DFT results

clean GaAs(111)A-(2×2) surface, neutral Se atom on As's site, 1.66 nm² cell by RPBE//r²SCAN+rVV10 (remark: r2SCAN+rVV10 missed its lab check; may include the trapping of the dopant's carrier) -> segregation energy from the sixth atomic layer to the second atomic layer (a threefold site) (negative if favourable) -0.46 eV, segregation energy from the sixth atomic layer to the fourth atomic layer (negative if favourable) -0.10 eV